PBEsol run on CdZnW2O8 (space group P2) finished: minimum distance from Cd to its nearest neighbors = 2.184 angstrom, longest Cd–neighbour distance in the first coordination sphere = 2.334 angstrom